First-principles data

Calculations on the As dopant occupying void site 1, surrounded by 1 Ti, 4 Ge and 4 Si atoms, in the film of amorphous-Ti$_{0.50}$(Si,Ge)0.50-on-Si$_{0.5}$Ge$_{0.5}$ contact sample 3 with DFT-r2SCAN yield a ΔV on dopant incorporation of 14.8 Å³, a residual energy after dopant removal of -0.00025 eV and an absolute value of the volume change that persists after the dopant is removed of 0.50 Å³.